Calculations on the (11-20) surface of Mg2Pb3S3Se2 (space group R3m) (8.1 Å film) with HSE06 yield a nearest-neighbor distance averaged over all atoms of 2.598 angstrom, an extent of the slab's atomic coordinates along the surface normal of 7.114 angstrom and a minimum interatomic distance of 2.441 angstrom.
Calculations on a sheet of InSbSe$_3$ with HSEsol yield a calculated width of the largest electronic gap close to E$_F$ of 0.719 eV and a calculated gap between the highest occupied and lowest unoccupied levels of 0.719 eV.
With r2SCAN, we obtain for the NbHfN$_2$(010) surface (space group Pbcm) (10.5 Å thick film) a specific surface energy of 2.15 J/m^2.
Calculations on CrMn$_4$Ti$_3$ (space group Im-3m) with optB88-vdW (remark: doubtful: it includes the strain energy of another functional's geometry) yield an E$_{mix}$ (ref. Ti$_3$Cr$_5$ and Ti$_3$Mn$_5$, both Im-3m) of -81.52 meV atom⁻¹.
With r2SCAN+rVV10+SOC, we obtain for a neutral gallium antisite on the calcium site (14-fold site) in Ga$_2$MgCa$_5$ (space group Fmmm) (32-atom supercell) a D(E) averaged from about 0.4 eV below to about 0.4 eV above E$_F$ of 0.747 states/eV per atom.
With HSE06, we obtain for Pd$_2$Si (space group P-62m) a formation energy of -0.87 eV/atom. In the lab, Pd2Si (P-62m) shows a formation enthalpy of -240 kJ/mol, or -0.828 eV/atom (298 K).
With MS0, we obtain for a neutral Al vacancy in Cd4Al6O12S (space group I-43m) (46-atom cell) a total magnetic moment per cell of 3.001 μB and a maximum atom-resolved spin moment of 0.565 μB.
Calculations on the (100) surface of Pd2Ni (space group I4/mmm) (6.8 Å film) with PBEsol yield a specific surface energy of 2.13 J/m^2.